Calculated properties

2H-CuInO2, conduction-band electrons by HSE06 + SOC => thermopower at 900 K for a doping level of 1e+18 cm⁻³ -540 uV/K, thermopower at 900 K for a doping level of 1e+19 cm⁻³ -343 uV/K, thermopower at 900 K for a doping level of 1e+20 cm⁻³ -162 uV/K
WMoSe4 in P-3m1, holes by r2SCAN + SOC (remark: The undoped crystal's own electrons and holes change the coefficient by 10 μV/K or more up to 10¹⁸ per cm³ at 900 K, and the second set's often at heavier doping and lower temperature too. Those values hang on the gap, and on giving electrons and holes the same relaxation time. r2SCAN usually makes a gap too narrow. HSE06 gives these bands a gap of 1.31 eV) => thermopower at 900 K for a doping level of 1e+18 cm⁻³ 408 uV/K, thermopower at 900 K for a doping level of 1e+19 cm⁻³ 450 uV/K, thermopower at 900 K for a doping level of 1e+20 cm⁻³ 260 uV/K, thermopower at 900 K for a doping level of 1e+21 cm⁻³ 100 uV/K
LaSiP3 in P21/c by r2SCAN + SOC (remark: The undoped crystal's own electrons and holes change the coefficient by 10 μV/K or more up to 10¹⁸ per cm³ at 900 K, and the second set's often at heavier doping and lower temperature too. Those values hang on the gap, and on giving electrons and holes the same relaxation time. r2SCAN usually makes a gap too narrow. HSE06 gives these bands a gap of 1.27 eV) => intrinsic S at T = 600 K (DOS scattering model) -679 uV/K, intrinsic S at T = 900 K (DOS scattering model) -395 uV/K
Cu(SCN)2 in P-1, No. 2 by r2SCAN+rVV10 and HSE06 => highest polar LO phonon frequency 2204 1/cm
VPt8 in I4/mmm, No. 139 by r2SCAN meta-GGA => average phonon frequency of the V atoms 180 1/cm, average phonon frequency of the Pt atoms 122 1/cm
MoO3-II in P21/m, No. 11 by r2SCAN+rVV10 => vib. free energy (50 K) 77 meV atom⁻¹, vib. free energy (100 K) 75 meV atom⁻¹, vib. free energy (200 K) 67 meV atom⁻¹, vib. free energy (298 K) 51 meV atom⁻¹, vib. free energy (600 K) -31 meV atom⁻¹, vib. free energy (1000 K) -194 meV atom⁻¹
CaHfSi2O7 in C2, No. 5, T = 300 K by r2SCAN meta-GGA => lattice contribution to the thermal conductivity parallel to a 2.9 W/(m·K), lattice contribution to the b-axis thermal conductivity 2.4 W/(m·K), κph ∥ c 3.6 W/(m·K)
beta-MoGe2 in I4/mmm, No. 139, conduction-band electrons by HSE06 + SOC => thermopower at 600 K for a doping level of 1e+18 cm⁻³ -4 uV/K, thermopower at 600 K for a doping level of 1e+19 cm⁻³ -4 uV/K, thermopower at 600 K for a doping level of 1e+20 cm⁻³ -8 uV/K, thermopower at 600 K for a doping level of 1e+21 cm⁻³ -51 uV/K